Simulation summary

Calculations on Sc2Te2S (R-3m) with vdW-DF-C09 yield a density of states within about 0.2 eV of the Fermi energy of 0.236 states/eV per atom.
Calculations on CoAl2 (Cmcm) with BEEF-vdW yield a calculated VBM–CBM gap of 0.0 eV.
With PET-MAD-S 1.6 (machine-learned potential), we obtain for LiHfRhSi (F-43m, No. 216) a G$_{VRH}$ of 59.14 GPa, an aggregate Young's modulus Y (VRH) of 156.7 GPa, an elastic modulus C$_{11}$ of 192.2 GPa, an elastic modulus C$_{12}$ of 127.2 GPa, an elastic modulus C$_{44}$ of 88.22 GPa and a Poisson's ratio from the Hill-averaged bulk and shear moduli of 0.325.
Calculations on SrCoO$_{6}$Br (P312, No. 149) (+1% strain along [0001], no Poisson relaxation) with DD-RSH-CAM yield a calculated VBM–CBM gap of 4.7 eV.